Within PBEsol, Ruddlesden-Popper Sr4Ti3O10 with 1 La for Sr and 1 Al for Ti in 2 formula units (lowest arrangement found, stress-free, space group C2, the ideal Ruddlesden-Popper cell's axes a ≤ b) (remark: not checked against measurements; its symmetry isn't settled; includes local shifts around the defects) is found to have a mean polar displacement of Ti along a of 0.000 Å, a mean polar displacement of Ti along b of 0.000 Å and a mean polar displacement of Ti along c of 0.004 Å.

rutile TiO2 with 2 La for Ti and 1 O vacancy in 8 formula units (lowest arrangement found, (110) film at -2% biaxial strain, space group P1, the ideal rutile cell's axes a ≤ b) was studied in PBEsol (remark: not checked against measurements; the rutile cell is probably only metastable; the rutile cell is partly reconstructed; for one orientation of the dopants; undoped rutile TiO2 comes out much too soft; includes local shifts around the defects), where its mean polar displacement of Ti along a equals 0.045 Å, its mean polar displacement of Ti along b equals 0.029 Å, its mean polar displacement of Ti along c equals 0.008 Å and its ionic polarization from formal charges equals 6.7 μC/cm².

Within LDA, TiO2 (rutile phase, 8-f.u. supercell, 2 Ti replaced with Zr) (stress-free P1 structure, single quasirandom configuration, undistorted rutile axes chosen so that a ≤ b) (remark: not checked against measurements; undoped rutile TiO2 comes out much too soft; includes local shifts around the defects) is found to have a mean polar displacement of Ti along a of 0.021 Å, a mean polar displacement of Ti along b of 0.044 Å and a mean polar displacement of Ti along c of 0.006 Å.

Ba-substituted perovskite SrTiO3 (1 Ba on Sr sites per 4 formula units) ((111) film at 0% biaxial strain, space group Pm, pseudocubic axes a ≤ b ≤ c) was studied in LDA (remark: not checked against measurements; for one orientation of the dopants; its symmetry isn't settled; omits the quantum motion that keeps real SrTiO3 non-polar; includes local shifts around the defects), where its mean polar displacement of Ti along a equals 0.027 Å, its mean polar displacement of Ti along b equals 0.039 Å and its mean polar displacement of Ti along c equals 0.039 Å.

Within r2SCAN+rVV10, perovskite-type SrTiO3 ((110) film clamped to the lattice of SrIrO3, space group Cc, pseudocubic axes a ≤ b) (remark: not checked against measurements; its symmetry isn't settled; omits the quantum motion that keeps real SrTiO3 non-polar) is found to have a mean polar displacement of Ti along a of 0.025 Å, a mean polar displacement of Ti along b of 0.027 Å and a mean polar displacement of Ti along c of 0.088 Å.

perovskite BaTiO3 with 1 Mg for Ba in 8 formula units (stress-free, space group P4mm, pseudocubic axes a ≤ b ≤ c) was studied in PBEsol (remark: not checked against measurements; includes local shifts around the defects), where its mean polar displacement of Ti along a equals 0.000 Å, its mean polar displacement of Ti along b equals 0.000 Å and its mean polar displacement of Ti along c equals 0.226 Å.

rutile TiO2 with 2 Dy for Ti and 1 O vacancy in 12 formula units (lowest arrangement found, stress-free, space group P1, the ideal rutile cell's axes a ≤ b) was studied in r2SCAN+rVV10 (remark: not checked against measurements; the rutile cell is partly reconstructed; the rutile cell can't hold a distortion that may lower it; undoped rutile TiO2 comes out much too soft; includes local shifts around the defects), where its mean polar displacement of Ti along a equals 0.037 Å, its mean polar displacement of Ti along b equals 0.048 Å and its mean polar displacement of Ti along c equals 0.018 Å.

Within PBEsol, perovskite SrTiO3 with 1 La for Sr and 1 N for O in 8 formula units (lowest arrangement found, stress-free, space group P1, pseudocubic axes a ≤ b ≤ c) (remark: not checked against measurements; functionals disagree on whether it's polar; omits the quantum motion that keeps real SrTiO3 non-polar; includes local shifts around the defects) is found to have a mean polar displacement of Ti along a of 0.026 Å, a mean polar displacement of Ti along b of 0.039 Å and a mean polar displacement of Ti along c of 0.038 Å.

Within LDA, perovskite SrTiO3 with 1 Zn_Ti and 2 Nb_Ti substitutions in 8 formula units (lowest-energy configuration found, zero stress, space group P4, pseudocubic axes with a ≤ b ≤ c) (remark: not checked against measurements; functionals give different space groups; omits the quantum motion that keeps real SrTiO3 non-polar; includes local shifts around the defects) is found to have a mean polar displacement of Ti along a of 0.000 Å, a mean polar displacement of Ti along b of 0.000 Å and a mean polar displacement of Ti along c of 0.043 Å.

anatase-phase TiO2 in which 1 In and 1 P replace Ti atoms in a cell of 8 formula units (energetically most favorable arrangement found, no external stress, Cm space group, axes of the anatase parent cell with a ≤ b) was studied in LDA (remark: not checked against measurements; includes local shifts around the defects), where its mean polar displacement of Ti along a equals 0.000 Å, its mean polar displacement of Ti along b equals 0.031 Å, its mean polar displacement of Ti along c equals 0.028 Å and its ionic polarization from formal charges equals 14.5 μC/cm².

anatase TiO2:La (2 La replacing Ti, 1 O vacancy, 12-formula-unit cell) (most stable configuration found, fully relaxed cell, P1 symmetry, ideal anatase axes with a ≤ b) was studied in PBEsol (remark: not checked against measurements; the anatase cell is partly reconstructed; includes local shifts around the defects), where its mean polar displacement of Ti along a equals 0.033 Å, its mean polar displacement of Ti along b equals 0.037 Å, its mean polar displacement of Ti along c equals 0.015 Å and its ionic polarization from formal charges equals 14.0 μC/cm².

Zr-substituted perovskite SrTiO3 (1 Zr on Ti sites per 4 formula units) (epitaxial (001) film, -1% in-plane biaxial strain, P1 symmetry, axes a_pc ≤ b_pc) was studied in PBEsol (remark: not checked against measurements; for one orientation of the dopants; its symmetry isn't settled; omits the quantum motion that keeps real SrTiO3 non-polar; includes local shifts around the defects), where its mean polar displacement of Ti along a equals 0.028 Å, its mean polar displacement of Ti along b equals 0.026 Å and its mean polar displacement of Ti along c equals 0.096 Å.

Within LDA, perovskite SrTiO3 with 2 Ga substituting for Ti and 1 O vacancy per 4 formula units (lowest arrangement found, stress-free, space group Amm2, pseudocubic axes a ≤ b ≤ c) (remark: not checked against measurements; its symmetry isn't settled; omits the quantum motion that keeps real SrTiO3 non-polar; includes local shifts around the defects) is found to have a mean polar displacement of Ti along a of 0.000 Å, a mean polar displacement of Ti along b of 0.000 Å, a mean polar displacement of Ti along c of 0.066 Å and an ionic polarization from formal charges of 6.4 μC/cm².

anatase TiO2 with 1 Mg for Ti and 2 Ta for Ti in 8 formula units (lowest arrangement found, stress-free, space group Cm, the ideal anatase cell's axes a ≤ b) was studied in r2SCAN+rVV10 (remark: not checked against measurements; includes local shifts around the defects), where its mean polar displacement of Ti along a equals 0.000 Å, its mean polar displacement of Ti along b equals 0.013 Å and its mean polar displacement of Ti along c equals 0.028 Å.

rutile TiO2 with 2 Al for Ti and 1 O vacancy in 8 formula units (lowest arrangement found, (001) film at +1% biaxial strain, space group Cm, the ideal rutile cell's axes a ≤ b) was studied in PBEsol (remark: not checked against measurements; undoped rutile TiO2 comes out much too soft; includes local shifts around the defects), where its mean polar displacement of Ti along a equals 0.049 Å, its mean polar displacement of Ti along b equals 0.049 Å, its mean polar displacement of Ti along c equals 0.044 Å and its ionic polarization from formal charges equals 14.7 μC/cm².

anatase TiO2:Lu (2 Lu replacing Ti, 1 O vacancy, 16-formula-unit cell) (most favorable arrangement found, cell and ions relaxed, space group Pm, axes referred to ideal anatase, a ≤ b) was studied in LDA (remark: not checked against measurements; functionals disagree on whether it's polar; includes local shifts around the defects), where its mean polar displacement of Ti along a equals 0.000 Å, its mean polar displacement of Ti along b equals 0.008 Å and its mean polar displacement of Ti along c equals 0.004 Å.